Calculated properties

When an In atom (bonded to 6 O; to 5 O without the defect; 3.54 Å from the defect) at an O vacancy holding one H (charge +1; as H on metal; the missing O was bonded to 2 In, 1 Ga and 1 Zn; nearest metals Ga at 1.8 Å, In at 2.1 Å, Zn at 2.5 Å, In at 2.5 Å and In at 3.6 Å) in a-InGaZnO (In:Ga:Zn = 2:3:1) is calculated with HSE06 on r²SCAN geometries (remark: such values missed their lab check, which had only other elements; a learned potential made the glass), the quadrupole coupling C_Q of ¹¹⁵In is 383 MHz.